compound, space group, case, method, remark, result
W3MoN4, Pmn21, "neutral boron at an interstitial site, 32-atom cell, chemical potentials of the pure elements", MS-B86bl, doubtful: it includes the strain energy of another functional's geometry, formation enthalpy 2.27 eV
Ti2NbAl3, P-3m1, "(11-20) surface, t_film = 4.5 Å", r²SCAN, doubtful: it includes the strain energy of another functional's geometry, γ_surf 1.68 J/m^2
WRh3, P63/mmc, "In substituting for Rh, 1 in 18", r²SCAN, -, ΔE_sub 1.10 eV
YF3, P-3c1, "(0001) surface, 10.4 Å film", r²SCAN+SOC, -, γ_surf 0.63 J/m^2
Al2PAs, Pca21, "(100) surface, 10.2 Å film", HSE06, -, EA 4.01 eV
NbMn2S6, C2/m, "isolated sheet, 1 ML", PBEsol+DMFT, -, long-time d-shell moment in the paramagnet (maximum over sites) 2.730 μB; maximum short-time (τ = 0) d-shell moment 3.047 μB
RbKMgH4, I4mm, "(100) surface, t_film = 8.1 Å", r²SCAN+rVV10, -, ionization potential 3.62 eV
Ni6In2C, Fm-3m, -, r²SCAN+rVV10, -, DOS near E_F (about ±0.2 eV) 0.632 states/eV per atom
KNaMnH6, F-43m, -, HSE06, -, maximum local spin moment 2.373 μB
Si4CGe3, I-42m, "nitrogen-on-carbon substitution, 1/8 substitution", r²SCAN, -, calculated largest eigenvalue gap in the neighborhood of the Fermi level 0.360 eV; calculated E_LUMO − E_HOMO 0.000 eV
AgSbSe3, C2/m, -, HSE06, -, DOS near E_F (about ±0.4 eV) 0.361 states/eV per atom
CrNi5Zn4, P4/mmm, "(110) surface, t_film = 5.5 Å", r²SCAN, "doubtful: the cells may be in different spin or electronic states, so their differences needn't come from the stated change", DOS near E_F (about ±0.2 eV) 0.558 states/eV per atom
RbVP2S7, C2, "bromine-on-sulfur substitution (site 2 of 4), 1/28 substitution", PBEsol, -, ΔE_sub 0.42 eV
Pt2Cu3, P4/mmm, -, PBEsol, -, DOS near E_F (about ±0.4 eV) 0.794 states/eV per atom; Voigt–Reuss–Hill shear modulus 67.53 GPa; VRH Young's modulus 183.2 GPa; C11 318.3 GPa; C12 152.6 GPa; C13 195.5 GPa
Hf5NbIn2, I4/mmm, -, r²SCAN, -, DOS near E_F (about ±0.2 eV) 0.729 states/eV per atom
La4PtPd3, Pmm2, -, AM05, -, DOS near E_F (about ±0.4 eV) 0.766 states/eV per atom
Sn3Si5CGe7, Cm, "neutral vacant silicon site (site 3 of 5), 48-atom cell, chemical potentials of the pure elements", PET-MAD-S 1.6 (machine-learned potential), -, formation enthalpy 2.95 eV
CsSiP2O7F, P21, "Ge substituting for P (site 2 of 2), 1 in 8", r²SCAN, -, net spin magnetisation per cell 1 μB; maximum local spin moment 0.622 μB
SrMnNiGe2, I-4m2, "neutral vacant nickel site, 25 atoms per supercell", PBEsol+DMFT, -, long-time d-shell moment in the paramagnet (maximum over sites) 2.994 μB; maximum short-time (τ = 0) d-shell moment 3.281 μB
MnV2ZrO6, R3, "nickel-on-vanadium substitution (site 1 of 2), 1/8 substitution", r²SCAN+rVV10, -, net spin magnetisation per cell 5 μB; maximum local spin moment 4.253 μB
LaSc2In3, P4/mmm, "(101) surface, 10.3 Å film", r²SCAN+SOC, -, DOS near E_F (about ±0.2 eV) 0.745 states/eV per atom
HfRuNiSi2, I-4m2, "(100) surface, t_film = 3.8 Å", MACE-MPA-0 (machine-learned potential), -, γ_surf 1.98 J/m^2
TiTaRu2, Cmmm, "neutral vacant ruthenium site (8-fold site), 24-atom cell, chemical potentials of the pure elements", rev-vdW-DF2, doubtful: it includes the strain energy of another functional's geometry, formation enthalpy 1.80 eV
Nd2Fe2O3Se2, I4/mmm, "(100) surface, t_film = 3.9 Å", PBEsol+SOC, -, γ_surf 0.71 J/m^2